Calculated properties

- an isolated pair of neutral F and Cd atoms, lowest electronic state found, head-on collision, by centre-of-mass energy: scalar-relativistic MP2 (remark: not checked against measurements) distance of closest approach (at 1 eV) 1.549 Å, distance of closest approach (at 3 eV) 1.482 Å, distance of closest approach (at 10 eV) 1.343 Å, distance of closest approach (at 30 eV) 1.160 Å, distance of closest approach (at 100 eV) 0.913 Å, distance of closest approach (at 300 eV) 0.687 Å
- Si(100)-(2×1), with one OH and one H on each dimer, and every OH on the same side of the row, band of the umbrella of CH3 bonded to C (mixed with the wag of CH2 bonded to C and N; 3 modes per cell) at the reacting site after the step O-H* + Hf(NEtMe)4 → O-Hf(NEtMe)3* + HNEtMe, 1.2 nm² cell: DFT (PBEsol) (remark: not checked against measurements; the product may have lower forms; rough, from few k-points) infrared intensity (per cell, summed over both in-plane directions) 89 km/mol
- bare Ru(0001) slab, reaction Ru(tmm)(CO)3 → Ru(tmm)(CO)2* + CO* (Ru(tmm)(CO)3 = tricarbonyl(trimethylenemethane)ruthenium) at a full inhibitor layer of 3-hexyne (bound by hexyne → C6H9* + ½ H2; 3.2 per nm²), less one molecule per cell,, 10 Pa gas pressure, 1.57 nm² cell: transition-state theory on r2SCAN+rVV10 (remark: not checked against measurements; from a constrained structure, not a true saddle; the inhibitors move aside, over an unknown barrier; the top may be a constrained point on the way into the layer; with estimated vibrations) Arrhenius activation energy of the reaction from the adsorbed state (250 °C) 1.08 eV, log10 of the prefactor of the reaction from the adsorbed state in s⁻¹ (250 °C) 12.8, log10 of the rate constant of the reaction from the adsorbed state in s⁻¹ (250 °C) 2.4, log10 of the reverse rate constant in s⁻¹ (250 °C) -14.7, log10 of the reaction probability per collision (250 °C) -10.9
- gaseous AlCl2(OH2), name: aquadichloroaluminium: ωB97X-D3(BJ) Al-Cl distance (center to ligand) 2.145 Å, Al-O distance 2.015 Å, Cl-Al-Cl angle 115 degrees, Cl-Al-O angle 94 degrees
- rutile SnO2 (P42/mnm), Fe on Sn's site, charge 0, spin 2, about D2h symmetry, nucleus: Fe with 6 O at 1.91 to 2.06 Å, part of the defect and with the most spin: r2SCAN on HSE06 geometries (remark: transition-metal guests' couplings missed their lab check; the orbital term is left out, and may be large) isotropic ⁵⁷Fe hyperfine coupling a -14.3 MHz, axial ⁵⁷Fe hyperfine coupling b (A∥ = a + 2b) 2.94 MHz
- dissociative electron ionisation of an isolated Co(C<sub>2</sub>H<sub>4</sub>)<sub>2</sub> molecule into Co(C<sub>2</sub>H<sub>4</sub>)⁺, neutral C<sub>2</sub>H<sub>4</sub> and 2 outgoing electrons: r2SCAN-D4//ωB97X-D3(BJ) (remark: not checked against measurements; the double hybrid and the other functionals disagree) thermochemical threshold energy at 0 K 8.48 eV
- a-In–Ga–Zn–O with cation ratio In:Ga:Zn = 3:1:2, Ga atom (bonded to 4 O; 3.64 Å from the defect) at interstitial H (charge -1; as H on metal; nearest metals Zn at 1.8 Å, In at 1.9 Å, In at 2.8 Å, Zn at 3.1 Å and Ga at 3.3 Å): r2SCAN meta-GGA (remark: not checked against measurements; a learned potential made the glass; usually not the lowest form at this charge; without the cell's charged background, about 0.2 eV higher per unit of positive charge; with the core hole its sign may differ) initial-state Ga 1s binding-energy shift (relative to its element's mean in the defect-free film) -0.46 eV, initial-state Ga 1s binding-energy shift (relative to the same atom without the defect) -0.02 eV
- 180° DW on (21-30) in wurtzite-type Al<sub>0.833</sub>Ga<sub>0.167</sub>N, IDB*, kink density 1 per 2.5 cells, wall displacement via kink migration, single random-alloy realization, 216 sites: PBEsol on r2SCAN+rVV10 geometries (remark: not checked against measurements) wall energy 305 mJ/m²
- diamond-cubic germanium (Fd-3m), Cu<sub>Ge</sub>, spin-polarized, total moment 1 μB at charge state 0 and 2 μB at charge state -1: HISS (remark: the spin is unsure; such values missed their lab check) emission width at 0 K (electron capture at charge 0) 0.06 eV
- La/Ta co-substituted Pca2₁ Hf<sub>0.5</sub>Zr<sub>0.5</sub>O<sub>2</sub> (La on 6.25% of cation sites, Ta on 6.25% of cation sites), stress-free, Hf<sub>14</sub>Zr<sub>14</sub>La<sub>2</sub>Ta<sub>2</sub>O<sub>64</sub> SQS supercell, one configuration: HSE06 hybrid DFT (remark: not checked against measurements) lattice constant a 5.282 Å, lattice constant b 5.082 Å, lattice constant c 5.106 Å
- C DB backed by three Si atoms near the interface of SiO<sub>2</sub> with the polar faces of 4H-SiC, interface model 2, 1.0 Å into the 4H-SiC from interface 2, the C face, (000-1), of 4H-SiC against SiO2, Fermi level at the VBM of 4H-SiC, against H2 molecules: HISS (remark: one site in one model; not checked against measurements) formation energy from the H-passivated site (charge +1) 2.38 eV, formation energy from the H-passivated site (charge 0) 2.14 eV, formation energy from the H-passivated site (charge -1) 4.13 eV
- magnesium oxide (Fm-3m), v<sub>Mg</sub>–F<sub>O</sub> center, most stable geometry for each charge state: HSE06 hybrid DFT (remark: the supercell may bias an open shell's anisotropy; not checked against measurements) lowest principal value of the elastic dipole (positive if it expands the crystal) (charge +1, Fermi level at the valence band top) 1.4 eV, middle principal value of the elastic dipole (positive if it expands the crystal) (charge +1, Fermi level at the valence band top) 3.4 eV, highest principal value of the elastic dipole (positive if it expands the crystal) (charge +1, Fermi level at the valence band top) 3.5 eV
- water molecule taken up intact or as two OH groups by an amorphous oxide of indium, gallium and zinc in the atomic ratio 4:2:3, at a site beside a void where it rests at charge 0 as two hydroxyls, with O bonded to Zn at 1.93 Å, Ga at 1.96 Å, and O bonded to Ga at 1.92 Å, Zn at 1.97 Å, In at 2.44 Å, Fermi level at the conduction band minimum, against water vapour: DD-PBE0 (remark: a learned potential made the glass; not checked against measurements, and a related check on crystals missed; without dispersion; one site in one model) formation energy (charge 0) -1.03 eV
- oxygen vacancy with 2 incorporated hydrogen atoms near the interface of amorphous Al<sub>2</sub>O<sub>3</sub> on amorphous SiO<sub>2</sub>, in the amorphous Al<sub>2</sub>O<sub>3</sub>, 1.2 Å away from interface 1: HSE06 hybrid DFT (remark: one site in one model; a metastable level; the defect moves or rebonds away from this site; this method missed its lab check) transition level above valence band of amorphous Al2O3 (+2/+1) 4.87 eV
- β-Si3N4(0001) with 6.0 NH2 and 6.0 NH per nm², etch step (*N)2SiF2 + HF(g) + MeOH(g) → (*N)SiF3 + *NH + CH3OH(g) (HF breaking the Si-N back bond, with MeOH as the proton's relay; once the site has reacted with 1 HF; the site also has a dative bond to *NH2), 1.50 nm² cell: HSE06-D3(BJ)//r2SCAN+rVV10 theoretical gap of the thin slab with its surface states (before the step) 4.39 eV, highest occupied level of the slab (before the step, relative to vacuum) -5.19 eV, lowest unoccupied level of the slab (before the step, relative to vacuum) -0.80 eV, theoretical gap of the thin slab with its surface states (after the step, with any gaseous product gone) 4.42 eV, highest occupied level of the slab (after the step, with any gaseous product gone, relative to vacuum) -5.13 eV, lowest unoccupied level of the slab (after the step, with any gaseous product gone, relative to vacuum) -0.72 eV
- HfO<sub>2</sub> in the tetragonal P42/nmc phase with 3.12% scandium and 3.12% niobium substitution on the cation sublattice, stress-free, Hf<sub>30</sub>ScNbO<sub>64</sub> SQS supercell, one configuration: r2SCAN+rVV10 (remark: this method missed its lab check; functionals disagree widely) mean static permittivity (at fixed strain) 79.1, lowest principal static permittivity (at fixed strain) 17.3, middle principal static permittivity (at fixed strain) 109.2, highest principal static permittivity (at fixed strain) 110.7
- monoclinic zirconia (P2<sub>1</sub>/c), La<sub>Zr</sub>, charge 0, spin 1/2, about C1 symmetry, nucleus: Zr with 7 O at 2.03 to 2.33 Å, 3.93 Å from the atom with the most spin: PBEsol on HSE06 geometries (remark: a lower, rearranged state exists; the isotropic part lacks core polarization) axial ⁹¹Zr hyperfine coupling b (A∥ = a + 2b) -4.06 MHz
- a-In–Ga–Zn–O with cation ratio In:Ga:Zn = 2:1:2, Ga atom (neighbours O at 1.86, 1.89 and 1.90 Å; H at 1.60 Å; nearest metal Ga at 2.99 Å; 1.6 Å from the defect) at interstitial H (charge -1; as H on metal; nearest metals Ga at 1.6 Å, Ga at 2.1 Å, Zn at 2.9 Å, Ga at 3.2 Å and Ga at 3.2 Å): LAK ΔSCF on r2SCAN geometries (remark: not checked against measurements; a learned potential made the glass; usually not the lowest form at this charge; without the cell's charged background, about 0.2 eV higher per unit of positive charge) core-level Ga 2p binding-energy shift (relative to its element's mean in the defect-free film) -0.05 eV
- alpha-quartz silica (P3<sub>2</sub>21), Zn<sub>Si</sub>, spin-polarized, total moment 1 μB at charge state -1 and 0 μB at charge state -2: DD-r2SCAN (remark: such values missed their lab check) emission width at 0 K (electron capture at charge -1) 0.69 eV
- indium gallium zinc oxide (R3m), La<sub>Ga</sub>, direction-averaged, ordered cell, neutral charge state, n<sub>def</sub> = 1×10^20 cm^-3: HSE06 (partly with r2SCAN force constants) + T-matrix and Boltzmann transport (remark: the same calculation in r2SCAN missed its lab check; the real, disordered material conducts heat much less well) lattice thermal conductivity at 300 K (free paths limited by boundaries to 20 nm) 4.92 W/(m K), lattice thermal conductivity at 300 K (free paths limited by boundaries to 100 nm) 7.97 W/(m K), lattice thermal conductivity at 300 K (free paths limited by boundaries to 1000 nm) 13.0 W/(m K)
- amorphous In-Ga-Zn oxide (In:Ga:Zn = 4:1:1), O atom (neighbours In at 2.06 Å (which has 5 O), In at 2.13 Å (5 O), In at 2.21 Å (5 O), In at 2.45 Å (5 O); 2.4 Å from the defect) at an O vacancy (charge +2; the missing O was bonded to 2 In and 2 Ga; nearest metals Ga at 2.2 Å, In at 2.3 Å, In at 2.5 Å, Ga at 2.8 Å and Zn at 3.3 Å), 1 eV broadening, energy scale calibrated to ZnO's measured peak: r2SCAN with a full core hole (remark: not checked against measurements; a learned potential made the glass; includes a lasting rearrangement of the glass) peak cross-section of the O K-edge absorption (1st of 3 peaks) 1.18 Mb, peak cross-section of the O K-edge absorption (2nd of 3 peaks) 0.67 Mb, peak cross-section of the O K-edge absorption (3rd of 3 peaks) 0.45 Mb
- RuCl(CO)* on mixed Ru/Si-terminated RuSi(110) (CsCl structure): rev-vdW-DF2 (remark: this method missed its lab check) formation energy (against Ru(s), CH4(g), H2O(g), HCl(g) and H2(g)) 1.01 eV
- 6-cation-layer rutile (P42/mnm) TiO<sub>2</sub>(100) slab in vacuum, double-sided adsorption, 3 NH<sub>3</sub> per side per (2×2) cell of 54 Å²: r2SCAN on r2SCAN+rVV10 geometries (remark: not checked against measurements; sensitive to the arrangement of H) magnitude of the difference between its faces' vacuum levels 0.01 eV
- aqueous cleavage of the Sb-O bond of Sb(OH)2-OSb(OH)2 (a cluster model of the native oxide of a III-V compound of Sb) by F⁻, 1 M etchant, 3 more waters treated explicitly, associative channel: ωB97M-V/SMD//B3LYP-D4 (remark: this method missed its lab check) Gibbs energy of the third intermediate relative to the separated reactants (adduct, 25 °C) 60.7 kJ/mol, Gibbs energy of the product complex relative to the separated reactants (25 °C) 37.2 kJ/mol
- wurtzite ZnO containing 16.7 at.% magnesium relative to total cations, (0001) film, biaxial strain ε = -2%, one quasi-random cation arrangement in a Zn<sub>40</sub>Mg<sub>8</sub>O<sub>48</sub> cell: r2SCAN+rVV10 (remark: not checked against measurements) electromechanical coupling kt² 6.2 %
- H_i in a-Ga-Zn-O (Ga:Zn = 5:1), charge state q = +1, hydroxyl with r(O–Ga) = 1.91, 1.94 Å and r(H···O) = 2.37 Å to the next O: r2SCAN meta-GGA (remark: a learned potential made the glass; this method's wavenumbers just missed their lab check) harmonic O-H stretch wavenumber 3667 cm-1, O-H bond length 0.970 Å, Bader charge of H 0.61 e
- H_i close to the Ge(001)–GeO<sub>2</sub> boundary, 3.7 Å into the amorphous GeO2 from interface 1, bonded to 1 O at charge +1, bonded to 1 O at charge -1, Fermi level at the VBM of Ge, against H2 molecules: r2SCAN meta-GGA (remark: one site in one model; not checked against measurements) formation energy (charge +1) 0.34 eV
- B1-phase AlN with Ca occupying 8.33% and Zr occupying 8.33% of cation sites, stress-free, Al<sub>40</sub>Ca<sub>4</sub>Zr<sub>4</sub>N<sub>48</sub> SQS supercell, one configuration: HSE06 on r2SCAN+rVV10 geometries (remark: this method missed its lab check) theoretical band gap (counting any defect levels) 3.08 eV
- elementary step *SiH<sub>3</sub>CH<sub>3</sub> → *SiH<sub>2</sub>CH<sub>3</sub> + *H over Sc/Si-terminated ScSi(010) (lattice parameters ordered c < a < b): harmonic transition-state theory on RPBE//rev-vdW-DF2 (remark: the program warned about an electronic state) log10 of the backward rate constant in s⁻¹ (300 °C, per site at unit coverages) 8.5
- gas-phase dissociative electron attachment e⁻ + SiCl(OMe)2 → SiCl(OMe)⁻ + OCH3: B2GP-PLYP-D3(BJ)//ωB97X-D3(BJ) (remark: not checked against measurements) thermochemical threshold energy at 0 K 2.52 eV
- bare TiN(100), ordered monolayer of the amine C18H39N (R-NH2 → RNH2*, R = octadecyl), 3.2 molecules per nm², 2 per cell: r2SCAN+rVV10 on rev-vdW-DF2 geometries (remark: not checked against measurements) reaction energy per molecule (from the uncoated surface and the gas, negative if favourable) -2.51 eV, work function of the uncoated surface 2.79 eV
- phosphorus substituting for silicon at the Σ5 (210)[001] symmetric tilt grain boundary in fluorite NiSi<sub>2</sub>, substituted for Si where the boundary is most open, one solute atom per 1.30 nm² of grain boundary: r2SCAN meta-GGA (remark: not checked against measurements) segregation energy from a substitutional site in bulk NiSi2 (negative if bound) -0.85 eV